First-principles data

RbH2SI in Pmma, No. 51 was studied in r2SCAN+rVV10 shifted to the HSE06 gap, where its direct absorption onset at α = 1 μm⁻¹ equals 4.90 eV, its calculated optical absorption onset relative to E_g equals 0.10 eV, its direct absorption onset at α = 10 μm⁻¹ equals 5.61 eV, its absorption coefficient at 589 nm from direct transitions equals 0.00 per μm and its limiting efficiency of a 0.5-micrometre-thick solar cell based on the direct absorption spectrum equals 0.0 %. SrRhBN in P4/nmm was studied in r2SCAN, where its colour parameter L* equals 73, its CIE a* equals -1, its yellowness (b*) equals 4 and its C*_ab equals 4. Within r2SCAN, K3LuP2O8 in P21/m, No. 11 is found to have a B of 46.8 GPa. Within r2SCAN, Ag3Y in Pm-3n, No. 223 is found to have a small-sphere absorption in water over the 400–700 nm range of 17 μm²/μm³ and a small-sphere absorption in water over the 700–1350 nm range of 2.5 μm²/μm³. Y4In3Al in P4/mmm was studied in r2SCAN, where its K_0 equals 63 GPa. Within r2SCAN, Sn3Ga3Sc2 in Pmmm, No. 47 is found to have a scandium 3d density of states at the Fermi energy per eV per scandium atom of 0.58, a gallium 4s density of states at the Fermi energy per eV per gallium atom of 0.094, a gallium 4p density of states at the Fermi energy per eV per gallium atom of 0.25, a tin 5s density of states at the Fermi energy per eV per tin atom of 0.082 and a tin 5p density of states at the Fermi energy per eV per tin atom of 0.27. Within r2SCAN+rVV10 shifted to the HSE06 gap, ZnC4N2S4O8F12 in P21/c, No. 14 is found to have an index of refraction at 589 nm for light polarized 9° from the c-axis of 1.56, a n_b(589 nm) of 1.59 and a 589 nm index of refraction with vibration direction approximately normal to (100) of 1.61. Fr3GaO3 in C2/m was studied in r2SCAN + spin-orbit coupling, where its VB spin splitting equals 0.00 meV, its spin-splitting parameter α of the valence band equals 0.00 eV Å, its spin splitting Δ_CB equals 0.00 meV and its spin-splitting strength α in the conduction band equals 0.00 eV Å. Within r2SCAN, the 119Sn Mössbauer spectrum of Sn8IrCa4 in Pmm2, No. 25 is found to have a mean IS (vs. CaSnO3 or SnO2) of 2.24 mm/s. Within r2SCAN, CuNiGe in P4/nmm, No. 129 is found to have a shortest Cu–Ge bond length of 2.41 Å and a shortest Ni–Ge bond length of 2.42 Å. Within r2SCAN+rVV10, the 121Sb Mössbauer spectrum of CrSbS4 in C2/m is found to have a Sb isomer shift δ (vs. InSb) of 1.77 mm/s, an antimony nuclear quadrupole coupling e²Qq of 2.96 mm/s, a zz component of the Sb electric-field-gradient tensor in its principal axis system of -6.74 ×10²¹ V/m² and an asymmetry parameter of the electric field gradient at Sb of 0.22. Within r2SCAN+rVV10, IrBrCl6 in C2/c, No. 15 is found to have a hull distance of 26 meV/atom, an E_coh of 2.56 eV per atom, a mass per unit volume of 3.95 g/cc and an energy of formation including the spin-orbit interaction of -0.461 eV per atom.